Zn at the Σ7 (321)[-111] symmetric tilt grain boundary in bcc Mo, one solute atom per 0.93 nm² by DFT (r2SCAN) (remark: not checked against measurements) → surface segregation energy from a substitutional site in bulk Mo, solute at its most stable site on either fracture surface (negative if bound) -1.40 eV